{"compound": "Ba3BiAs3", "space_group": "P213", "method": "HSE06", "theoretical smallest direct band-gap energy E_g,dir [eV]": 1.58}
{"compound": "monoclinic Ti22N29 (001)", "space_group": "C2/m", "system": "slab: large", "method": "RPBE", "O adsorption energy (RPBE) [eV]": 1.45}
{"compound": "monoclinic Ba2CeN2", "space_group": "C2/m", "method": "r2SCAN+rVV10", "maximum on-site magnetic moment [μ_B]": 0.53, "magnetic polarization J [T]": 0.00, "modulus of the electron spin polarization P(E_F) [%]": 0.00, "energy of the lowest non-ferromagnetic order relative to the ferromagnetic state [meV per magnetic atom]": -9}
{"compound": "trigonal Sc2Hf4Ta2C7", "space_group": "P-3m1", "system": "isolated O impurity", "method": "r2SCAN", "ΔH_sol(O on C site) [eV]": -6.03, "solution energy of O on the C site at saturation [eV]": 0.72, "volume change per O atom substituting for C [Å3]": -1.1}
{"compound": "orthorhombic Mn3Nb8O16", "space_group": "Pmna", "method": "r2SCAN", "energy above the convex hull of competing phases [meV/atom]": 37, "density of states at the Fermi level [per eV per atom]": 0.22}
{"compound": "tetragonal NaAlC (001)", "space_group": "P4/nmm", "method": "r2SCAN", "surface energy γ [J m⁻²]": 0.40}
{"compound": "K3Sc7Zr3Se15", "space_group": "Cm", "system": "(001) surface", "method": "PBEsol", "surface energy γ [J m⁻²]": 0.30}
{"compound": "hexagonal CoPdO2", "space_group": "P6_3/mmc", "method": "r2SCAN+U", "magnetic moment per atom [μB/atom]": 0.00}
{"compound": "hexagonal Sc6In2N5", "space_group": "P6_3/mmc", "method": "r2SCAN+rVV10", "magnetic moment per atom [μB/atom]": 0.00}
{"compound": "Fe9Zn", "space_group": "R-3m", "method": "r2SCAN", "B_0 [GPa]": 169}
{"compound": "hexagonal BaGa(BO3)F2", "space_group": "P6_3/m", "method": "r2SCAN", "magnetic moment per atom [μB/atom]": 0.00}
{"compound": "tetragonal HgAl2SnSe2S4", "space_group": "P-4", "method": "r2SCAN+rVV10", "volume per atom [Å3/atom]": 24.5}